Computed values

- Al2SeS [P3m1], sheet, 2 layers: HSE06@PBE calculated bandgap energy 2.5 eV
- pyrite palladium diselenide, palladium-site gold (Au_Pd), on 1 of 8 sublattice sites: PET-OMat-S (machine-learned potential) substitution energy E_sub 0.9 eV